Calculated properties

With DFT-r2SCAN, we obtain for Ru2Al3 [No. 139] a cell volume per atom of 14 A^3/atom.